DFT results

HISS run on H at an interstitial site in amorphous In-Ga oxide (In:Ga = 1:1 at. ratio), 180-atom sample no. 4, Fermi level at the conduction band minimum, against ½H2 (remark: a learned potential made the glass; the activation energy is too high, to judge by measurements) finished: ΔEf(min) + ΔEm(long-range) for charge state +1 = 0.62 eV